crystal; case; method; remark; result
a-HfO2 with a surface OH coverage of 6.7 per nm²; "HfCl4 adsorbed on a full inhibitor layer of 1,2,4-triazole (bound by triazole + OH* → C2H2N3* + H2O; 4.2 per nm²), 1.19 nm² supercell, gas pressure 10 Pa"; transition-state theory on optB88-vdW//r2SCAN+rVV10; "not checked against measurements; one patch of a glass that a learned potential made; with estimated vibrations"; log10 of the equilibrium site occupancy (fraction of sites) by the intact molecule at 250 °C, neglecting reactions -0.5
amorphous WO3 surface bearing 4.1 OH groups per square nanometer, a model of the native oxide on W metal; "HfCl4 adsorbed on a full inhibitor layer of butylphosphonic acid (bound by BuPO3H2 + OH* → PC4H10O3* + H2O; 1.4 per nm²), 1.46 nm² supercell, gas pressure 10 Pa"; transition-state theory on ωB97M-V//r2SCAN+rVV10; "not checked against measurements; one patch of a glass that a learned potential made; the adsorbed precursor has a lower state, perhaps behind a barrier; with estimated vibrations"; log10 of the equilibrium site occupancy (fraction of sites) by the intact molecule at 250 °C, neglecting reactions -1.9
a-Si3N4 with 4.3 NH2/nm² and 4.3 NH/nm²; "HfCl4 adsorbed on a full inhibitor layer of phenol (bound by phenol → C6H5O* + H*; 1.7 per nm²), less one molecule per cell,, 1.16 nm² supercell, gas pressure 10 Pa"; transition-state theory on rev-vdW-DF2//r2SCAN+rVV10; "not checked against measurements; one patch of a glass that a learned potential made; the slab has a lower form; with estimated vibrations"; log10 of the equilibrium site occupancy (fraction of sites) by the intact molecule at 250 °C, neglecting reactions 0.0
wz-CoO(0001) with 5.7 bridging OH nm⁻², as a model of the native oxide on cobalt; "tricarbonyl(trimethylenemethane)ruthenium adsorbed on a full inhibitor layer of butanethiol (bound by BuSH + OH* → C4H9S* + H2O; 5.7 per nm²), 1.40 nm² supercell, gas pressure 10 Pa"; transition-state theory on HSE06-D3(BJ)//r2SCAN+rVV10; "not checked against measurements; with estimated vibrations"; log10 of the equilibrium site occupancy (fraction of sites) by the intact molecule at 250 °C, neglecting reactions -11.2
bare W(110); "HfCl4 adsorbed on a full inhibitor layer of (dimethylamino)dimethyl(3,3,3-trifluoropropyl)silane (bound by SiMe2(C2H4CF3)(NMe2) → SiC6H13NF3* + CH3*; 1.3 per nm²), less one molecule per cell,, 1.48 nm² cell, gas at 10 Pa"; transition-state theory on rev-vdW-DF2//r2SCAN+rVV10; "not checked against measurements; with estimated vibrations"; log10 of the equilibrium site occupancy (fraction of sites) by the intact molecule at 250 °C, neglecting reactions 0.0
native oxide of molybdenum, modeled as amorphous MoO3 with 4.1 OH per nm²; "H2O adsorbed on a full inhibitor layer of butanethiol (bound by BuSH + OH* → C4H9S* + H2O; 4.1 per nm²), 1.46 nm² supercell, gas pressure 10 Pa"; transition-state theory on optB88-vdW//r2SCAN+rVV10; "r2SCAN+rVV10 missed its lab check on layers' densities and losses; one patch of a glass that a learned potential made"; log10 of the equilibrium site occupancy (fraction of sites) by the intact molecule at 250 °C, neglecting reactions -7.7
(0001)-oriented 4H-SiC whose topmost Si atoms each carry one OH; bis(ethylbenzene)molybdenum adsorbed, 0.98 nm² supercell, gas pressure 10 Pa; transition-state theory on rev-vdW-DF2//r2SCAN+rVV10; "not checked against measurements; an electron probably moves on adsorption; on the hexagonally stacked one of this polytype's two terraces"; log10 of the equilibrium site occupancy (fraction of sites) by the intact molecule at 250 °C, neglecting reactions -7.5
clean (100)-oriented TiN surface; "tricarbonyl(1,3-cyclohexadiene)ruthenium adsorbed on a full inhibitor layer of 3-hexyne (bound by hexyne → C6H9* + ½ H2; 2.8 per nm²), less one molecule per cell,, 1.78 nm² supercell, gas pressure 10 Pa"; transition-state theory on r2SCAN+rVV10; "not checked against measurements; with estimated vibrations"; log10 of the equilibrium site occupancy (fraction of sites) by the intact molecule at 250 °C, neglecting reactions -6.5
a-SiO2 with a surface OH coverage of 4.1 per nm²; "Mo(CO)6 adsorbed on a full inhibitor layer of (dimethylamino)dimethyl(octyl)silane (bound by SiMe2(nOct)(NMe2) + H* → SiC10H23* + C2H7N; 2.8 per nm²), less one molecule per cell,, 1.45 nm² supercell, gas pressure 10 Pa"; transition-state theory on rev-vdW-DF2//r2SCAN+rVV10; "not checked against measurements; a better pose may have been missed; one patch of a glass that a learned potential made; the reference layer relaxed to a lower form; the slab has a lower form; with estimated vibrations"; log10 of the equilibrium site occupancy (fraction of sites) by the intact molecule at 250 °C, neglecting reactions -8.9
bare amorphous Al2O3; tricarbonyl(2,3-dimethylbutadiene)ruthenium adsorbed, 1.11 nm² cell, gas at 10 Pa; transition-state theory on ωB97M-V//r2SCAN+rVV10; "not checked against measurements; one patch of a glass that a learned potential made"; log10 of the equilibrium site occupancy (fraction of sites) by the intact molecule at 250 °C, neglecting reactions -5.2
bare (111) face of copper; "(tert-butylimido)tris(dimethylamido)tantalum adsorbed on a full inhibitor layer of aniline (bound by aniline → C6H6N* + ½ H2; 5.4 per nm²), less one molecule per cell,, 1.48 nm² supercell, gas pressure 10 Pa"; transition-state theory on r2SCAN+rVV10; "not checked against measurements; with estimated vibrations"; log10 of the equilibrium site occupancy (fraction of sites) by the intact molecule at 250 °C, neglecting reactions -10.0
(110) face of molybdenum with a half monolayer of atomic oxygen adsorbed in threefold hollow positions (2×1 periodicity); "MoCl5 adsorbed on a full inhibitor layer of aniline (bound by aniline → C6H6N* + ½ H2; 3.9 per nm²), less one molecule per cell,, 1.82 nm² supercell, gas pressure 10 Pa"; transition-state theory on rev-vdW-DF2//r2SCAN+rVV10; "not checked against measurements; the adsorbed precursor is ionized, so this holds only at about one per cell; with estimated vibrations"; log10 of the equilibrium site occupancy (fraction of sites) by the intact molecule at 400 °C, neglecting reactions -6.1
amorphous Ta2O5 with 4.7 OH per nm², carrying the product of O-H* + Ru(cymene)(chd) → O-Ru(cymene)(chd·H)*; H2 adsorbed, 1.27 nm² cell, gas at 10 Pa; transition-state theory on optB88-vdW//r2SCAN+rVV10; "not checked against measurements; one patch of a glass that a learned potential made; the slab has a lower form"; log10 of the equilibrium site occupancy (fraction of sites) by the intact molecule at 250 °C, neglecting reactions -7.6
bare (0001) face of ruthenium; tris(acetylacetonato)ruthenium adsorbed, 1.57 nm² supercell, gas pressure 10 Pa; transition-state theory on r2SCAN+rVV10; "crowded by its periodic images; the adsorbed molecule has a nearly broken bond"; log10 of the equilibrium site occupancy (fraction of sites) by the intact molecule at 250 °C, neglecting reactions 0.0
NH2/H-terminated Si(100)-(2×1) (one of each per dimer, all NH2 on the same side of the dimer row); "MoCl5 adsorbed on a full inhibitor layer of butanethiol (bound by BuSH + NH2* → C4H9S* + NH3; 3.4 per nm²), less one molecule per cell,, 1.18 nm² supercell, gas pressure 10 Pa"; transition-state theory on HSE06-D3(BJ)//r2SCAN+rVV10; "not checked against measurements; with estimated vibrations"; log10 of the equilibrium site occupancy (fraction of sites) by the intact molecule at 400 °C, neglecting reactions -5.1
bare TaN(100) (cubic, distorted); "MoO2Cl2 adsorbed on a full inhibitor layer of bis(dimethylamino)dimethylsilane (bound by SiMe2(NMe2)2 → SiC4H12N* + C2H6N*; 1.3 per nm²), 1.54 nm² supercell, gas pressure 10 Pa"; transition-state theory on optB88-vdW//r2SCAN+rVV10; "not checked against measurements; its electronic state is in doubt; the ideal slab's distortion is peculiar to this cell; with estimated vibrations"; log10 of the equilibrium site occupancy (fraction of sites) by the intact molecule at 400 °C, neglecting reactions 0.0
model Ru native oxide: disordered RuO2 overlayer on Ru(0001), 3.8 OH per nm²; pentakis(dimethylamido)tantalum adsorbed, 1.57 nm² supercell, gas pressure 10 Pa; transition-state theory on rev-vdW-DF2//r2SCAN+rVV10; "not checked against measurements; its electronic state is in doubt; one patch of a glass that a learned potential made"; log10 of the equilibrium site occupancy (fraction of sites) by the intact molecule at 250 °C, neglecting reactions -0.1
hydroxylated wurtzite ZnO(0001), with 5.6 bridging OH per nm²; "bis(ethylcyclopentadienyl)ruthenium adsorbed on a full inhibitor layer of aniline (bound by aniline + OH* → C6H6N* + H2O; 4.9 per nm²), less one molecule per cell,, 1.44 nm² cell, gas at 10 Pa"; transition-state theory on HSE06-D3(BJ)//r2SCAN+rVV10; "not checked against measurements; the polar slab has an unscreened field; with estimated vibrations"; log10 of the equilibrium site occupancy (fraction of sites) by the intact molecule at 250 °C, neglecting reactions -7.9
O-MoO2Br* product of O-H* + MoO2Br2 → O-MoO2Br* + HBr on hydroxylated monoclinic ZrO2(-111) with 4.5 bridging OH/nm²; H2 adsorbed, 1.33 nm² supercell, gas pressure 10 Pa; transition-state theory on optB88-vdW//r2SCAN+rVV10; not checked against measurements; log10 of the equilibrium site occupancy (fraction of sites) by the intact molecule at 250 °C, neglecting reactions -7.9
bare Ir(111); "bis(ethylcyclopentadienyl)ruthenium adsorbed on a full inhibitor layer of (dimethylamino)trimethylsilane (bound by SiMe3(NMe2) → SiC5H14N* + ½ H2; 1.9 per nm²), 1.59 nm² cell, gas at 10 Pa"; transition-state theory on optB88-vdW//r2SCAN+rVV10; "not checked against measurements; with estimated vibrations"; log10 of the equilibrium site occupancy (fraction of sites) by the intact molecule at 250 °C, neglecting reactions -5.3